PET-OMat-S (machine-learned potential) predicts that vanadium incorporated on the Hf sublattice (site 2 of 3) in Hf3ZrS7Se in P1 (1 in 6) (remark: doubtful: it includes the strain energy of another functional's geometry) has a substitution energy E_sub of 3.02 eV.
PBE+D3(BJ) gives Bi incorporated on the Se sublattice (site 1 of 2) in 3R-GaSe (under +2% of biaxial strain in the (0001) plane, 1 in 14) a substitution energy E_sub of 1.89 eV.
PET-MAD-S 1.6 (machine-learned potential) predicts that Cu incorporated on the Mg sublattice in B2 MgSc (1 in 16) has a substitution energy E_sub of -0.16 eV.
r2SCAN gives Sn incorporated on the In sublattice (site 1 of 2) in In3GaAl2Sb6 in P-4m2 (1 in 6) (remark: doubtful) a substitution energy E_sub of 1.09 eV.
LDA gives Au substituting for Ir in Mo3Ir in Pm-3n (1 in 8) (remark: doubtful: it includes the strain energy of another functional's geometry) a substitution energy E_sub of 1.06 eV.
MACE-MPA-0+D3(BJ) (machine-learned potential) predicts that S on a lattice site in Se in P3_121 (1 in 27) (remark: doubtful: it relaxed to a cell whose proportions differ from the given one's by over 8%) has a substitution energy E_sub of 0.02 eV.
PET-MAD-S 1.6 (machine-learned potential) gives Zn incorporated on the Cu sublattice in WTaCuAl5 in P4/mmm (1 in 4) a substitution energy E_sub of -0.58 eV.
PET-OMat-S (machine-learned potential) gives In incorporated on the Mg sublattice in MgZnO2 in P4/mmm (1 in 8) a substitution energy E_sub of 4.35 eV.
PBEsol predicts that Mg incorporated on the In sublattice (4-fold site) in Pt3In7 in Im-3m (1 in 28) (remark: doubtful) has a substitution energy E_sub of -0.40 eV.
PBE gives Ge substituting for Al in AlCu in P-6m2 (1 in 18) (remark: doubtful) a substitution energy E_sub of 0.82 eV.
PBE predicts that Ge incorporated on the In sublattice in ScInO3 in R32 (1 in 8) has a substitution energy E_sub of 1.57 eV.
PBEsol+D3(BJ) gives Sb incorporated on the Si sublattice in Mg2SnSiN4 in I-4 (under +3% of biaxial strain in the (001) plane, 1 in 4) (remark: doubtful: it includes the strain energy of another functional's geometry) a substitution energy E_sub of 5.54 eV.